Simulation summary

According to r2SCAN+rVV10, the reaction O-[C5H13O2Si]* + HfCp2Me2 → O-Hf(C5H5)2Me* + [C5H13O2Si]Me* (HfCp2Me2 = bis(cyclopentadienyl)dimethylhafnium) at a full inhibitor layer of trimethoxy(propyl)silane (bound by Si(nPr)(OMe)3 + H* → SiC5H13O2* + CH4O; 2.5 per nm²), less one molecule per cell, on amorphous HfO2 with 6.7 OH per nm² (1.19 nm² cell) (remark: an unconfirmed saddle; one patch of a glass that a learned potential made) has a Bader charge of the reacting O atom at the transition state of -1.49 e, a Bader charge of the reacting Si atom at the transition state of 3.14 e, a Bader charge of the reacting Hf atom at the transition state of 2.26 e and a Bader charge of the reacting C atom at the transition state of -0.55 e.
At the r2SCAN+rVV10 level, the etch step (*O)2(*S)SiF + HF(g) → (*O)(*S)SiF2 + *OH (HF breaking the Si-O back bond; S in place of one of the site's O neighbours) on hydroxylated (101) surface of α-cristobalite SiO2 with 4.9 single silanol groups nm⁻² (surface area of 1.63 nm² per cell) shows a Bader charge of the reacting O atom at the transition state of -1.59 e, a Bader charge of the reacting Si atom at the transition state of 3.25 e, a Bader charge of the reacting F atom at the transition state of -0.80 e and a Bader charge of the reacting H atom at the transition state of 0.68 e.
According to r2SCAN+rVV10, the reaction RuO4 → RuO3* + O* at a full inhibitor layer of bis(dimethylamino)dimethylsilane (bound by SiMe2(NMe2)2 → SiC6H17N2* + ½ H2; 1.9 per nm²), less one molecule per cell, on clean (0001) facet of Ru (A = 1.57 nm² per cell) (remark: an unconfirmed saddle) has a Bader charge of the reacting O atom at the transition state of -0.98 e.
At the r2SCAN+rVV10 level, the reaction Ru(tmm)(CO)3 → Ru(tmm)(CO)2* + CO (Ru(tmm)(CO)3 = tricarbonyl(trimethylenemethane)ruthenium) on amorphous Al2O3 surface with an OH density of 7.2 nm⁻² (A = 1.11 nm² per cell) (remark: one patch of a glass that a learned potential made; the slab has a lower form) shows a Bader charge of the reacting O atom at the transition state of -1.42 e, a Bader charge of the reacting Ru atom at the transition state of 0.91 e and a Bader charge of the reacting C atom at the transition state of 1.08 e.